Computed values

Within r²SCAN, Bi on Al's site in TiAlN2 in I41/amd (an ordered alloy) (remark: not checked against measurements) is found to have a solution energy (against bulk Bi and bulk Al) of 9.23 eV. the reaction SiI2N(C(CH3)(NCH3))(CH3)* → SiIN(C(CH3)(NCH3))(CH3)* + I* on Co/Si-terminated CoSi2(110) was studied in rev-vdW-DF2 (remark: not checked against measurements), where its reaction energy (each species adsorbed separately) equals -0.16 eV. free-standing 1T-HfSe2 monolayer with As at the Se site was studied in r2SCAN+rVV10 (remark: depends on the cell's size; not checked against measurements), where its formation energy when neutral (from solid As and solid Se) equals 2.38 eV. the gas-phase dissociative electron attachment e⁻ + InMe(NEt2) → In(NEt2) + CH3⁻ was studied in CCSD(T)//ωB97X-D3(BJ) (remark: not checked against measurements), where its thermochemical threshold energy at 0 K equals 0.66 eV.